{"compound": "rhombohedral AsI3", "space_group": "R-3", "system": "at 2 GPa", "method": "r2SCAN", "harmonic mean of the directional hole effective masses [mₑ]": 0.776}